With PBE, we obtain for hexagonal Ti₃Se₄ [P6₃/m] a formation energy of -1.22 eV per atom.